Simulation summary

According to rev-vdW-DF2, Hf3Se4 [C2/m] has a DOS near EF (about ±0.2 eV) of 0.499 states/eV per atom.
At the DFT (PBEsol) level, a (0001) slab of Ni2AgIn2 (thickness ≈ 10 Å, indices referred to the ordered cell, Al substituted for the outermost In) shows an avg. NN distance rNN of 2.475 Å, a vertical height h between the lowest and highest atoms of 8.382 Å and a dNN between a substituted site and the rest of the film of 2.312 Å.